{"formula": "underdense amorphous InGaZnO₄ of density 5.53 g/cm³", "case": "O atom (bonded to 3 In and 1 Ga; 3.44 Å from the defect) at an O vacancy (charge +2; the missing O was bonded to 3 In; nearest metals In at 2.3 Å, In at 2.4 Å, In at 3.0 Å, Ga at 3.5 Å and In at 3.6 Å)", "xc": "r2SCAN", "remark": "such values missed their lab check; a learned potential made the glass; includes a lasting rearrangement of the glass", "¹⁷O quadrupolar coupling constant C_Q [MHz]": -2.95, "EFG tensor asymmetry": 0.63}